Simulation summary

Cd4SSeTe2 (R3m) / r²SCAN / formation energy -0.64 eV per atom
Al2ScLa (P4/mmm) / HSE / formation energy -0.47 eV per atom
Al2Ga4N3As3 (P-4m2) / GGA-PBEsol / formation energy -0.30 eV per atom
FeVP (P6_3/mmc) / PET-OMat-S (machine-learned potential) / formation energy -0.47 eV per atom
Zr2CN4 (P-3m1) / optB88-vdW / formation energy -1.44 eV per atom
tetragonal BiOCl (P4/nmm) / r²SCAN+D3(BJ) / formation energy -1.49 eV per atom [lab value: formation enthalpy -366.9 kJ/mol (298.15 K)]
La2Cu2GeZn (P-6m2) / vdW-DF (remark: doubtful: it includes the strain energy of another functional's geometry) / formation energy -0.43 eV per atom
Sn3TiO8 (Immm) / r²SCAN / formation energy -2.21 eV per atom
AlCuTi (P6_3/mmc) / r²SCAN / formation energy -0.33 eV per atom
ScFBrI (R3m) / r²SCAN+D3(BJ) / formation energy -2.58 eV per atom
ZnSc2O4 (R3m) / r²SCAN / formation energy -3.12 eV per atom
LuKSe2 (P-3m1) / r²SCAN+D3(BJ) / formation energy -1.98 eV per atom